First-principles data

r2SCAN run on InGaZnO4 quenched into the amorphous state at 270 K ps⁻¹, O atom (bonded to 2 Ga and 2 Zn; 3.63 Å from the defect) at an O vacancy (charge 0; the missing O was bonded to 1 In and 2 Zn; nearest metals Zn at 1.7 Å, Zn at 1.7 Å, In at 2.5 Å, Ga at 3.6 Å and Zn at 3.6 Å) (remark: such values missed their lab check; a learned potential made the glass; the sign means little, as η is near 1) finished: C_Q(¹⁷O) = 3.89 MHz, asymmetry ηQ of the quadrupole coupling tensor = 0.94
r2SCAN run on In-Ga-Zn oxide (amorphous, 2:2:1 metal atomic ratio), O atom (bonded to 1 In and 2 Ga at 1.82 to 2.12 Å), defect-free, melt-quenched sample 5 (remark: such values missed their lab check; a learned potential made the glass) finished: C_Q(¹⁷O) = 4.45 MHz, asymmetry ηQ of the quadrupole coupling tensor = 0.79
r2SCAN run on In-Zn-O in the amorphous phase (In:Zn at. ratio 1:3), O atom (bonded to 1 In and 3 Zn; 2.15 Å from the defect) at an O vacancy (charge +2; the missing O was bonded to 1 In and 3 Zn; nearest metals In at 2.1 Å, Zn at 2.3 Å, Zn at 2.7 Å, Zn at 3.1 Å and Zn at 3.2 Å) (remark: such values missed their lab check; a learned potential made the glass) finished: C_Q(¹⁷O) = 3.38 MHz, asymmetry ηQ of the quadrupole coupling tensor = 0.61
r2SCAN run on In-Ga-Zn oxide (amorphous, 5:1:3 metal atomic ratio), O atom (bonded to 2 In and 1 Ga at 1.85 to 2.12 Å), defect-free, melt-quenched sample 4 (remark: such values missed their lab check; a learned potential made the glass) finished: C_Q(¹⁷O) = 6.00 MHz, asymmetry ηQ of the quadrupole coupling tensor = 0.43
LAK on r²SCAN geometries run on In-Zn-O in the amorphous phase (In:Zn at. ratio 1:1), O atom (bonded to 4 In at 2.13 to 2.43 Å), defect-free, melt-quenched sample 4 (remark: such values missed their lab check; a learned potential made the glass) finished: C_Q(¹⁷O) = -2.40 MHz
r2SCAN run on In-Ga-Zn oxide (amorphous, 1:1:2 metal atomic ratio), O atom (bonded to 2 In and 2 Zn; to 2 In and 1 Zn without the defect; 3.01 Å from the defect) at interstitial H (charge -1; as a hydroxyl; nearest metals Ga at 2.5 Å, In at 2.7 Å, Ga at 2.8 Å, In at 3.0 Å and Zn at 3.1 Å) (remark: such values missed their lab check; a learned potential made the glass; the structure isn't a minimum in HSE06; metals trap two of the electrons, and in HSE06 such forms are almost never as stable as charge +1; includes a lasting rearrangement of the glass) finished: C_Q(¹⁷O) = 2.52 MHz, asymmetry ηQ of the quadrupole coupling tensor = 0.61
HSE06 on r²SCAN geometries run on In-Ga-Zn oxide (amorphous, 10:1:1 metal atomic ratio), O atom (bonded to 4 In; 3.70 Å from the defect) at interstitial H (charge -1; as a hydroxyl; nearest metals In at 2.4 Å, In at 2.5 Å, In at 2.6 Å, In at 2.7 Å and In at 2.9 Å) (remark: such values missed their lab check; a learned potential made the glass; the structure isn't a minimum in HSE06; it may ionize in a larger cell; metals trap two of the electrons, and in HSE06 such forms are almost never as stable as charge +1; includes a lasting rearrangement of the glass) finished: C_Q(¹⁷O) = 2.68 MHz
HSE06 on r²SCAN geometries run on In-Ga-Zn oxide (amorphous, 3:1:2 metal atomic ratio), O atom (bonded to 3 In, 1 Ga and 1 Zn; to 2 In, 1 Ga and 1 Zn without the defect; 2.77 Å from the defect) at an O vacancy holding one H (charge -1; as H on metal; the missing O was bonded to 3 In; nearest metals In at 1.5 Å, In at 2.2 Å, Ga at 2.5 Å, In at 2.7 Å and In at 3.5 Å) (remark: such values missed their lab check; a learned potential made the glass; it may ionize in a larger cell; metals trap two of the electrons, and in HSE06 such forms are almost never as stable as charge +1; includes a lasting rearrangement of the glass) finished: C_Q(¹⁷O) = -3.21 MHz
r2SCAN run on In-Ga-Zn oxide (amorphous, 5:1:6 metal atomic ratio), O atom (bonded to 2 In and 2 Zn; 3.06 Å from the defect) at interstitial H (charge -1; as a hydroxyl; nearest metals Zn at 2.5 Å, In at 2.6 Å, In at 2.6 Å, Ga at 2.7 Å and Zn at 2.9 Å) (remark: such values missed their lab check; a learned potential made the glass; it may ionize in a larger cell; metals trap two of the electrons, and in HSE06 such forms are almost never as stable as charge +1) finished: C_Q(¹⁷O) = 3.94 MHz, asymmetry ηQ of the quadrupole coupling tensor = 0.19
r2SCAN run on In-Zn-O in the amorphous phase (In:Zn at. ratio 2:1), O atom (bonded to 4 In; 3.28 Å from the defect) at interstitial H (charge +1; as a hydroxyl; nearest metals In at 2.6 Å, Zn at 2.6 Å, In at 2.7 Å, In at 3.1 Å and In at 3.2 Å) (remark: such values missed their lab check; a learned potential made the glass; includes a lasting rearrangement of the glass) finished: C_Q(¹⁷O) = -3.05 MHz, asymmetry ηQ of the quadrupole coupling tensor = 0.66
LAK on r²SCAN geometries run on In-Ga-Zn oxide (amorphous, 1:3:2 metal atomic ratio), O atom (bonded to 2 Ga and 1 Zn at 1.84 to 1.93 Å), defect-free, melt-quenched sample 4 (remark: such values missed their lab check; a learned potential made the glass) finished: C_Q(¹⁷O) = 4.47 MHz
r2SCAN run on In-Ga-Zn oxide (amorphous, 4:2:3 metal atomic ratio), O atom (bonded to 4 In; 3.95 Å from the defect) at an O vacancy holding two H (charge +2; as one H on metal and a hydroxyl; the missing O was bonded to 1 In, 1 Ga and 2 Zn; nearest metals Ga at 1.8 Å, Zn at 2.1 Å, In at 2.5 Å, Zn at 2.9 Å and Zn at 3.5 Å) (remark: such values missed their lab check; a learned potential made the glass) finished: C_Q(¹⁷O) = 2.31 MHz, asymmetry ηQ of the quadrupole coupling tensor = 0.27
LAK on r²SCAN geometries run on In-Ga-Zn oxide (amorphous, 3:1:1 metal atomic ratio), O atom (bonded to 2 In, 1 Ga and 1 Zn; 2.53 Å from the defect) at an O vacancy holding two H (charge +2; as one H on metal and a hydroxyl; the missing O was bonded to 1 In and 3 Zn; nearest metals In at 2.0 Å, Zn at 2.1 Å, Zn at 2.3 Å, Zn at 2.8 Å and Zn at 3.1 Å) (remark: such values missed their lab check; a learned potential made the glass) finished: C_Q(¹⁷O) = 2.57 MHz
LAK on r²SCAN geometries run on Ga2O3 with an amorphous structure, O atom (neighbours Ga at 1.90 Å (which has 4 O), Ga at 1.91 Å (4 O), Ga at 1.96 Å (5 O); 2.48 Å from the defect) at an O vacancy (charge +2; the missing O was bonded to 3 Ga; nearest metals Ga at 2.3 Å, Ga at 2.4 Å, Ga at 2.7 Å, Ga at 3.0 Å and Ga at 3.3 Å) (remark: such values missed their lab check; a learned potential made the glass) finished: C_Q(¹⁷O) = 7.37 MHz, asymmetry ηQ of the quadrupole coupling tensor = 0.18
r2SCAN run on amorphous In-Ga oxide (In:Ga = 3:1), O atom (bonded to 3 In; 3.06 Å from the defect) at an O vacancy (charge 0; the missing O was bonded to 1 In and 2 Ga; nearest metals Ga at 1.6 Å, Ga at 1.9 Å, In at 2.0 Å, Ga at 3.2 Å and In at 3.2 Å) (remark: such values missed their lab check; a learned potential made the glass) finished: C_Q(¹⁷O) = 5.42 MHz, asymmetry ηQ of the quadrupole coupling tensor = 0.20
r2SCAN run on Ga-Zn-O in the amorphous phase (Ga:Zn at. ratio 2:1), O atom (bonded to 3 Ga; 2.88 Å from the defect) at an O vacancy holding two H (charge 0; as two H on metals; the missing O was bonded to 3 Ga; nearest metals Ga at 1.9 Å, Ga at 2.0 Å, Ga at 2.4 Å, Ga at 3.3 Å and Ga at 3.4 Å) (remark: such values missed their lab check; a learned potential made the glass) finished: C_Q(¹⁷O) = 6.25 MHz, asymmetry ηQ of the quadrupole coupling tensor = 0.34
r²SCAN with semicore states run on Ga-Zn-O in the amorphous phase (Ga:Zn at. ratio 1:2), O atom (bonded to 1 Ga and 2 Zn at 1.86 to 2.00 Å), defect-free, melt-quenched sample 2 (remark: such values missed their lab check; a learned potential made the glass; the sign means little, as η is near 1) finished: C_Q(¹⁷O) = 4.59 MHz
HSE06 on r²SCAN geometries run on In-Ga-Zn oxide (amorphous, 2:1:1 metal atomic ratio), O atom (bonded to 1 In, 1 Ga and 1 Zn at 1.86 to 2.12 Å), defect-free, melt-quenched sample 7 (remark: such values missed their lab check; a learned potential made the glass) finished: C_Q(¹⁷O) = 3.47 MHz
LAK on r²SCAN geometries run on In2O3 with an amorphous structure, O atom (of a hydroxyl; neighbours In at 2.27 Å (which has 4 O), In at 2.32 Å (5 O), In at 2.34 Å (5 O); H at 0.993 Å; 0.99 Å from the defect) at interstitial H (charge -1; as a hydroxyl; nearest metals In at 2.6 Å, In at 2.7 Å, In at 2.8 Å, In at 2.8 Å and In at 3.1 Å) (remark: such values missed their lab check; a learned potential made the glass; it may ionize in a larger cell; metals trap two of the electrons, and in HSE06 such forms are almost never as stable as charge +1; includes a lasting rearrangement of the glass) finished: C_Q(¹⁷O) = -4.26 MHz, asymmetry ηQ of the quadrupole coupling tensor = 0.50
r2SCAN run on In-Zn-O in the amorphous phase (In:Zn at. ratio 1:2), O atom (bonded to 1 In and 3 Zn; 3.52 Å from the defect) at interstitial H (charge -1; as H on metal; nearest metals In at 1.9 Å, In at 1.9 Å, In at 3.1 Å, Zn at 3.1 Å and Zn at 3.2 Å) (remark: such values missed their lab check; a learned potential made the glass; usually not the lowest form at this charge) finished: C_Q(¹⁷O) = -1.49 MHz, asymmetry ηQ of the quadrupole coupling tensor = 0.52
HSE06 on r²SCAN geometries run on In-Ga-Zn oxide (amorphous, 1:3:6 metal atomic ratio), O atom (of a hydroxyl; neighbours Zn at 1.97 Å (which has 4 O), In at 2.14 Å (5 O); H at 0.970 Å; 0.97 Å from the defect) at interstitial H (charge +1; as a hydroxyl; nearest metals Zn at 2.5 Å, Zn at 2.5 Å, In at 2.7 Å, Ga at 2.9 Å and Zn at 3.0 Å) (remark: such values missed their lab check; a learned potential made the glass; the structure isn't a minimum in HSE06; the sign means little, as η is near 1) finished: C_Q(¹⁷O) = 7.55 MHz, asymmetry ηQ of the quadrupole coupling tensor = 0.86
LAK on r²SCAN geometries run on In-Ga-Zn oxide (amorphous, 1:1:4 metal atomic ratio), O atom (bonded to 1 In and 3 Zn; 3.18 Å from the defect) at an O vacancy (charge +2; the missing O was bonded to 1 In, 1 Ga and 1 Zn; nearest metals Ga at 1.9 Å, In at 2.1 Å, Zn at 2.3 Å, Zn at 3.2 Å and Zn at 3.3 Å) (remark: such values missed their lab check; a learned potential made the glass; includes a lasting rearrangement of the glass) finished: C_Q(¹⁷O) = -2.62 MHz
HSE06 on r²SCAN geometries run on In-Ga-Zn oxide (amorphous, 4:1:1 metal atomic ratio), O atom (neighbours Ga at 1.86 Å (which has 4 O), Ga at 1.90 Å (4 O), In at 2.19 Å (5 O); 2.61 Å from the defect) at interstitial H (charge -1; as H on metal; nearest metals Zn at 1.7 Å, Ga at 1.7 Å, Zn at 2.3 Å, Zn at 2.7 Å and Ga at 3.1 Å) (remark: such values missed their lab check; a learned potential made the glass; usually not the lowest form at this charge) finished: C_Q(¹⁷O) = 6.01 MHz, asymmetry ηQ of the quadrupole coupling tensor = 0.14
HSE06 on r²SCAN geometries run on amorphous In-Ga oxide (In:Ga = 1:1), O atom (bonded to 2 In and 1 Ga; 3.50 Å from the defect) at interstitial H (charge -1; as H on metal; nearest metals In at 1.9 Å, In at 2.0 Å, Ga at 2.6 Å, In at 2.9 Å and Ga at 3.4 Å) (remark: such values missed their lab check; a learned potential made the glass; usually not the lowest form at this charge; includes a lasting rearrangement of the glass) finished: C_Q(¹⁷O) = 4.16 MHz